First-principles data

We ran rev-vdW-DF2 on the band of the antisymmetric Si-Cl stretch of Cl bonded to Si (one mode per cell) at the reacting site after the step SiH2Cl2(g) → SiHCl2* + H* (at neighbouring atoms of two dimers in one row (bare Ge and bare Ge)) on clean Si(001)-(2×1) surface (2.4 nm² supercell) (remark: the product may have lower forms) and found that its mean length of the stretching bonds is 2.068 Å. We ran PBE0-D3(BJ) on the gas-phase reaction BH2(OMe) → BH(OMe) + H and found that its B-H distance to the leaving ligand in the reactant is 1.203 Å, its total Wiberg-Mayer bond order to the leaving ligand is 0.97, its relaxed force constant of the bond that breaks is 357 N/m, its Bader charge on the leaving ligand in the reactant is -0.64 e and its electronic dissociation energy to unrelaxed fragments is 442 kJ/mol. We ran PBEsol on r²SCAN geometries on Mn substituting for Ni in NiAl (space group Pm-3m, #221) (remark: not checked against measurements) and found that its solution energy (against bulk Mn and bulk Ni) is 1.32 eV. We ran DFT-HSE06 on a vacancy of O next to a vacancy of O in InGaZnO4 (space group P2/m) (with its cations ordered, on the O site with 3 In + 1 Zn neighbours at a mean 2.12 Å and the O site with 3 In + 1 Zn neighbours at a mean 2.12 Å, net spin 1 μB at charge +1 and 0 μB at charge 0, in a metastable form at charge 0) (remark: one charge is never the lowest (negative U); from an extrapolated curve; such barriers missed their lab check, and real ones can be far lower) and found that its Marcus capture barrier (electron capture at charge +1) is 0.22 eV and its Marcus capture barrier (hole capture at charge 0) is 0.98 eV. When gaseous SnHMe (name: hydrido(methyl)tin) is calculated with binary-encounter-Bethe (BEB) theory on Hartree-Fock orbitals with an ωB97M-V threshold (remark: not checked against measurements), the electron-impact ionization rate coefficient (Maxwellian electrons, kT = 2 eV) is 6.4e-16 m³/s, the electron-impact ionization rate coefficient (Maxwellian electrons, kT = 3 eV) is 3.8e-15 m³/s, the electron-impact ionization rate coefficient (Maxwellian electrons, kT = 5 eV) is 1.8e-14 m³/s and the electron-impact ionization rate coefficient (Maxwellian electrons, kT = 10 eV) is 7.5e-14 m³/s. We ran binary-encounter-Bethe (BEB) theory on Hartree-Fock orbitals with an ωB97M-V threshold on gaseous Rh(PF3)4 (name: tetrakis(trifluorophosphine)rhodium) (remark: not checked against measurements; Hartree-Fock's electronic state may differ from DFT's) and found that its total electron-impact ionization cross section at 70 eV is 21.8 Å², its total electron-impact ionization cross section at 100 eV is 23.5 Å², its total electron-impact ionization cross section at 200 eV is 21.6 Å², its total electron-impact ionization cross section at 500 eV is 14.3 Å² and its total electron-impact ionization cross section at 1000 eV is 9.11 Å². When a C atom (in C8H13HfO; bonded to 3 H and Hf, and to Hf of the surface) of the adsorbed product of the step O-H* + Hf(MeCp)2Me(OMe) → O-Hf(MeCp)Me(OMe)* + MeCpH on monoclinic HfO2(-111) hydroxylated to 2.3 bridged and 2.3 terminal OH groups/nm² (adsorbate coverage of 0.76 per nm²) is calculated with HSE06 ΔSCF on r²SCAN+rVV10 geometries (remark: its lab check passed, but had no case like this; the product may have lower forms), the core-level C 1s binding energy (from the vacuum level of the adsorbate-free surface, calibrated to one measured line) is 288.44 eV. When the reaction Mo(NtBu)2(NMe2)* + H2 → MoH(NtBu)2* + HNMe2 on amorphous Si3N4 with 4.3 NH2 and 4.3 NH per nm², carrying the product of N-H* + Mo(NtBu)2(NMe2)2 → N-Mo(NtBu)2(NMe2)* + HNMe2 (2.33 nm² surface unit cell) is calculated with r²SCAN+rVV10 (remark: not checked against measurements; its edge-sharing tetrahedra may be unusually reactive; one patch of a glass that a learned potential made; the reference surface relaxed to a lower form; the slab has a lower form), the transition-state energy (relative to the separated reactants) is 1.24 eV, the reaction energy (from the separated reactants to the adsorbed products) is 0.14 eV, the reaction energy (from the separated reactants to the separated products) is 0.75 eV and the desorption energy of the gaseous product is 0.61 eV. When the etch step *Al + *NH2 + HCl(g) + H2O(g) → *Al-Cl + H2O(g) + NH3(g) (HCl turning NH2 into NH3, with H2O as the proton's relay) on AlN(0001) with NH2 (θ = 0.75) and NH3 (θ = 0.25) coadsorbed on separate surface Al atoms (surface unit cell of 1.00 nm²) is calculated with HSE06-D3(BJ)//r²SCAN+rVV10 (remark: not checked against measurements; the polar slab has an unscreened field), the co-adsorption energy of both molecules before reaction (negative if bound) is -0.86 eV, the reaction energy (from the separated reactants to the separated products) is -1.16 eV, the reaction energy (from the separated reactants to the adsorbed products, before desorption) is -1.82 eV and the desorption energy of both gaseous products is 0.66 eV. We ran RPBE at r²SCAN's lattice on a complex of a C self-interstitial and Ti substituting for Si in 4H-SiC (space group P63mc, #186) (4H polytype, charge +2, Cs symmetry, local vibrational mode: the 2nd highest of 2, mainly a stretch of Si-C, in a phonon gap) (remark: its lab check passed, but had no case like this) and found that its harmonic wavenumber is 657 cm-1. When the dissociation of GaHI2 into GaI2 and H in the gas phase is calculated with CCSD(T)//ωB97X-D3(BJ) (remark: not checked against measurements), the bond dissociation energy at 0 K is 3.08 eV. When the elementary step SiH3OC(CH3)(CHC(CH3)(O))(ads) → acac(ads) + SiH3(ads) on the Mo(110) surface (acac: acetylacetonate) is calculated with rev-vdW-DF2 (remark: not checked against measurements; a lower, chelated state may have been missed), the reaction energy (each species adsorbed separately) is -0.66 eV. When BaAg2 (space group P6/mmm, #191) is calculated with PBEsol + Boltzmann transport with electron-phonon scattering (remark: the same calculation in r2SCAN missed its lab check on Hall coefficients for a constant mean free path), the ordinary weak-field Hall coefficient at 295 K (negative if electron-like) (field along a) is -5.23 ×10⁻¹⁰ m³/C, the ordinary weak-field Hall coefficient at 295 K (negative if electron-like) (field along c) is -7.40 ×10⁻¹⁰ m³/C, the ordinary weak-field Hall coefficient at 295 K (negative if electron-like) (averaged over directions) is -5.95 ×10⁻¹⁰ m³/C and the phonon-limited Hall mobility at 295 K (from the means over directions) is 41 cm²/(V s). We ran r²SCAN+rVV10//rev-vdW-DF2 on the reaction CH2CC* + O* → CHCC* + OH* on Ru(10-15) (remark: not checked against measurements) and found that its reaction energy (each species adsorbed separately) is 0.54 eV. When an extra Y atom in amorphous Ti42C17N41 (relaxed from the largest voids, mean over sites) is calculated with DFT-r2SCAN (remark: a learned potential made the glass), the Bader charge of Y (at rest) is 1.97 e, the Bader volume of Y (at rest) is 13.8 Å³, the magnetic moment of Y (at rest) is 0.0 μB and the distance from Y to its nearest atom (at rest) is 2.25 Å. We ran r²SCAN on r²SCAN+rVV10 geometries on the reaction Si-O + NH3 → Si-NH2 + H-O of one molecule with one Si-O bond in SiO2 (amorphous) (reaction at the bond whose TS lies lowest of those examined) (remark: barely checked against measurements; a learned potential made the glass; probably about 0.2 eV too low, to judge by coupled cluster on molecules) and found that its activation barrier (from the molecule's lowest state beside the bond) is 0.53 eV.